First-principles data

Formula & Case & Theory & Remark & Result \\
\hline
Ir(C2H4)2Cp adsorbed on Ir(100) & - & RPBE//rev-vdW-DF2 & the same calculation in rev-vdW-DF2 missed its lab check & formation energy (against Ir(C2H4)2Cp(g)) 0.09 eV; formation energy (against Ir(s), CH4(g) and H2(g)) 11.77 eV \\
F_O in amorphous Ga-Zn oxide (Ga:Zn = 1:2) & fourfold oxygen site, Zn–O bonds of 1.95, 1.97, 2.00 and 2.02 Å before substitution, ε$_F$ at the CBM, ½F$_2$ and ½O$_2$ as references & HSE06 (relaxed in HSE06) & a learned potential made the glass; not checked against measurements; one site in one model; includes a lasting rearrangement of the glass & formation energy (charge +1) -1.21 eV \\
atomic H adsorbed on Al-terminated RuAl(100) precovered with 13.6 H per nm² & 1.61 nm² cell & RPBE//rev-vdW-DF2 & the same calculation in rev-vdW-DF2 missed its lab check on clean surfaces & formation energy (against H2(g)) -0.14 eV \\
MoCl adsorbed on Si-terminated Mo$_3$Si(110) with 5.9 × 10¹⁴ atoms/cm² of predeposited Si & 1.35 nm² surface supercell & RPBE//rev-vdW-DF2 & the same calculation in rev-vdW-DF2 missed its lab check on clean surfaces & formation energy (against Mo(s), HCl(g) and H2(g)) -0.30 eV; change in adsorption energy from the clean surface (positive if weaker) 0.34 eV \\
extra O atom at an interstitial site near the amorphous HfO$_2$/amorphous InGaZnO$_4$ interface & 0.8 Å into the amorphous InGaZnO4 from interface 2, bonded to 1 Hf + 1 In + 1 O at charge +1, bonded to 1 Ga + 2 Hf at charge -2, Fermi level at the VBM of amorphous InGaZnO4, against O2 molecules & r²SCAN & one site in one model; includes a wider rearrangement of the stack; not converged with the cell's size; not checked against measurements & formation energy (charge -2) 3.51 eV \\
Ge on Si's site near the interface of HfO2/SiO2 on Si(001) & 0.2 Å into the amorphous HfO2 from interface 2, the first interface of SiO2 with HfO2, at a site bonded to 4 O, Fermi level at the VBM of Si, against Ge and Si & HSE & one site in one model; not checked against measurements & formation energy (charge 0) 3.76 eV \\
C$_2$H$_5$ on Al-terminated Al$_3$Ti(110) with 10.7 C atoms per nm² preadsorbed & 1.4 nm² surface supercell & RPBE//rev-vdW-DF2 & the same calculation in rev-vdW-DF2 missed its lab check on clean surfaces; the surface itself rearranges; the layer rearranges into a lower form than its reference; the layer has a lower arrangement that the search missed; may include a further rebuilding of the surface & formation energy (against CH4(g) and H2(g)) 0.62 eV; change in adsorption energy from the clean surface (positive if weaker) -1.06 eV \\
oxygen interstitial in a-In$_2$O$_3$ & mean over sites, Fermi level at the conduction band minimum, against ½O$_2$ & r²SCAN & a learned potential made the glass; not checked against measurements, and a related check on crystals missed & formation energy (charge -2) -0.34 eV \\